| compound | symmetry | method | result |
|---|---|---|---|
| SnMg2Se4 | No. 62 | r2SCAN+rVV10 | computed Kane energy parameter of the lowest vertical band-to-band transition 4.37 eV |
| RhCa2H5 | No. 107 | r2SCAN meta-GGA | magnetic moment per atom 0.00 μB per atom |
| ordered K0.5Na0.5BO2 | No. 5 | r2SCAN, harmonic | minimum optical phonon frequency at q = 0 (r2SCAN, imaginary given as negative) 57 cm⁻¹; highest q = 0 phonon frequency from the analytic part of the r2SCAN dynamical matrix 1564 cm⁻¹; lowest cell-doubling phonon frequency (r2SCAN, negative if imaginary) -25 cm⁻¹; largest-magnitude imaginary frequency in the r2SCAN phonon spectrum (shown as negative, 0 if none) -25 cm⁻¹; highest phonon frequency calculated with r2SCAN 1566 cm⁻¹ |
| AgKTe | No. 129 | r2SCAN+rVV10 | theoretical density 5.11 g/cc; cohesion energy 2.93 eV per atom |
| CaMgSn2O6 | R3 | r2SCAN, averaged at 300 K | average hole effective mass 5.36 m_0 |
| BaPdSb2 | Cmcm | r2SCAN+rVV10 | E_form -0.92 eV per atom |
| AuSnSb | P63/mmc | r2SCAN meta-GGA | theoretical density 9.71 g/cc; E_hull (compound itself excluded from the hull) 64 meV atom⁻¹; cohesion energy 3.13 eV per atom; density of states at the Fermi level 0.39 per eV per atom |
| RbSeO2F | No. 144 | G0W0@r2SCAN | minimum direct gap from r²SCAN-based G₀W₀ 6.32 eV; ΔE_g (direct minus fundamental, G0W0 from r²SCAN) 0.00 eV |